DFT results

[r2SCAN+rVV10, averaged at 300 K] indium arsenate (InAsO₄) (space group I4₁/a, tetragonal): mean hole effective mass mh* = 4.32 m0
[r2SCAN+rVV10, averaged at 300 K] dolomite-type barium titanium borate (space group R3̄, rhombohedral): mean hole effective mass mh* = 2.38 m0
[r2SCAN+rVV10, averaged at 300 K] InGa(BO₃)₂ (space group R3̄, rhombohedral): mean hole effective mass mh* = 2.05 m0
[r2SCAN+rVV10, averaged at 300 K] indium fluoride (InF₃) (space group R3̄c, rhombohedral): mean hole effective mass mh* = 6.60 m0
[r2SCAN+rVV10, averaged at 300 K] HgTh(AsO₄)₂ (space group I4̄, tetragonal): mean hole effective mass mh* = 4.27 m0
[r2SCAN+rVV10, averaged at 300 K] CsTlSnCl₆ (space group F4̄3m, cubic): mean hole effective mass mh* = 2.08 m0
[a calculation of effective masses (r2SCAN on HSE06+D3's structure, without spin-orbit coupling)] tetragonal PWO: mean hole effective mass mh* = 1.61 m0, electron density-of-states effective mass = 4.53 m0, smallest principal value of the conduction-band effective mass tensor = 0.76 m0, largest principal value of the conduction-band effective mass tensor = 18.08 m0, energy separation to the next conduction band at the CBM = 0.59 eV, density of states effective mass of holes mdh = 4.71 m0
[r2SCAN+rVV10, averaged at 300 K] TlThSbO6 (space group P312): mean hole effective mass mh* = 3.01 m0
[r2SCAN+rVV10, averaged at 300 K] indium oxychloride (InOCl) (space group Pmmn, orthorhombic): mean hole effective mass mh* = 1.70 m0
[r2SCAN+rVV10, averaged at 300 K] Rb₂TiCl₄F₂ (space group C2/m, monoclinic): mean hole effective mass mh* = 1.76 m0
[r2SCAN, averaged at 300 K] monoclinic lead(II) phosphate (space group C2/c, monoclinic): mean hole effective mass mh* = 2.39 m0
[r2SCAN+rVV10, averaged at 300 K] cesium sodium bismuth chloride (Cs₂NaBiCl₆) (space group Fm3̄m, cubic): mean hole effective mass mh* = 2.81 m0
[r2SCAN+rVV10, averaged at 300 K] PbLaCuS₃ (space group Pnma, orthorhombic): mean hole effective mass mh* = 3.11 m0
[r2SCAN+rVV10, averaged at 300 K] hexagonal InGaO3 (space group P63/mmc): mean hole effective mass mh* = 2.60 m0
[r2SCAN, averaged at 300 K] vacancy-ordered double perovskite cesium tellurium bromide: mean hole effective mass mh* = 1.81 m0
[r2SCAN+rVV10, averaged at 300 K] TlInCl₄ (space group I4̄2m, tetragonal): mean hole effective mass mh* = 0.83 m0
[r2SCAN, averaged at 300 K] K₂CdI₂F₂ (space group I4/mmm, tetragonal): mean hole effective mass mh* = 2.42 m0
[r2SCAN, averaged at 300 K] Cd(BF4)I (space group C2): mean hole effective mass mh* = 7.97 m0
[r2SCAN+rVV10, averaged at 300 K] sodium hexafluoroplumbate (Na₂PbF₆) (space group P3̄1m, trigonal): mean hole effective mass mh* = 15.74 m0
[r2SCAN+rVV10, averaged at 300 K] ZnBeO₂ (space group Pna2₁, orthorhombic): mean hole effective mass mh* = 2.33 m0
[r2SCAN, averaged at 300 K] InSnF₃ (space group P4/nmm, tetragonal): mean hole effective mass mh* = 2.06 m0
[r2SCAN+rVV10, averaged at 300 K] lithium hexafluoroplumbate (Li₂PbF₆) (space group R3̄, rhombohedral): mean hole effective mass mh* = 5.18 m0
[a calculation of effective masses (r2SCAN on HSE06+D3's structure, without spin-orbit coupling)] PbSbO₂Cl (space group Cmcm, orthorhombic): mean hole effective mass mh* = 1.47 m0, electron density-of-states effective mass = 0.32 m0, smallest principal value of the conduction-band effective mass tensor = 0.29 m0, largest principal value of the conduction-band effective mass tensor = 0.37 m0, energy separation to the next conduction band at the CBM = 0.61 eV, density of states effective mass of holes mdh = 3.24 m0
[r2SCAN+rVV10, averaged at 300 K] Cd₂SnF₆ (space group P3̄1m, trigonal): mean hole effective mass mh* = 1.27 m0
[r2SCAN+rVV10, averaged at 300 K] SbO(AsO₄) (space group Pnma, orthorhombic): mean hole effective mass mh* = 3.44 m0
[r2SCAN, averaged at 300 K] thorium tungstate (ThW₂O₈) (space group I4̄, tetragonal): mean hole effective mass mh* = 5.18 m0
[r2SCAN+rVV10, averaged at 300 K] CaAs2O6 (space group P-31m): mean hole effective mass mh* = 5.65 m0
[r2SCAN+rVV10, averaged at 300 K] ZnAl₂O(BO₃)₂ (space group R32, rhombohedral): mean hole effective mass mh* = 4.45 m0
[r2SCAN+rVV10, averaged at 300 K] rubidium hexachlorostannate (Rb₂SnCl₆) (space group Fm3̄m, cubic): mean hole effective mass mh* = 2.01 m0
[r2SCAN, averaged at 300 K] Na2TeBr6 (space group R-3): mean hole effective mass mh* = 7.09 m0
[r2SCAN+rVV10, averaged at 300 K] LiInF₄ (space group Pbcn, orthorhombic): mean hole effective mass mh* = 9.35 m0
[r2SCAN+rVV10, averaged at 300 K] lithium hexafluorotitanate (Li₂TiF₆) (space group P3̄1m, trigonal): mean hole effective mass mh* = 4.19 m0